Simulation summary

LaCuIrGe2 in I-4m2, no. 119
functional: r2SCAN+SOC
cell volume per atom: 18.6 A^3/atom

LaY4 in R-3m, no. 166
functional: r²SCAN
cell volume per atom: 33.9 A^3/atom

Cr3W3B8 in P-1
functional: MACE-MPA-0 (machine-learned potential)
cell volume per atom: 8.9 A^3/atom

V7W2Mo2 in C2/m
functional: GGA-PBEsol
cell volume per atom: 13.8 A^3/atom

GeSeO in P31, no. 144
functional: SevenNet-0 (machine-learned potential)
cell volume per atom: 22.7 A^3/atom

ordered Hf1.5Ti1.5In in Pmm2, no. 25
functional: r²SCAN
cell volume per atom: 20.0 A^3/atom

Sr4RuO6 in R-3c, no. 167
functional: SevenNet-l3i5 (machine-learned potential)
cell volume per atom: 15.2 A^3/atom

Li3MgO in R-3m
functional: PET-OMat-S (machine-learned potential)
cell volume per atom: 13.9 A^3/atom

Rb3Na6Sb2AsO12 in I222
functional: GGA-PBEsol
cell volume per atom: 16.6 A^3/atom

ThP2S6 in P42/m, no. 84
functional: r2SCAN+SOC
cell volume per atom: 27.2 A^3/atom

La3CoAl3Si2 in P-62m, no. 189
functional: r2SCAN+rVV10
cell volume per atom: 21.4 A^3/atom

Au8AgIn2 in Immm, no. 71
functional: GGA-PBEsol
cell volume per atom: 18.4 A^3/atom